Simulation summary

silyl-transfer reaction MoF5 + SiH2Cl2 → Mo(SiHCl2)F4 + HF in the gas phase | ωB97X-D3(BJ) | H-F distance (new bond, second product): 0.93 Å | Mayer bond order (MBO) of the newly formed H–F bond in the second product: 0.97
RuF5···SiH2Cl2 precursor complex on the gas-phase silylation pathway to Ru(SiHCl2)F4 + HF, quartet | ωB97X-D3(BJ) | r(H–F) for the bond made in the reaction: 2.61 Å | H-F Mayer bond order (bond formed by the reaction): 0.00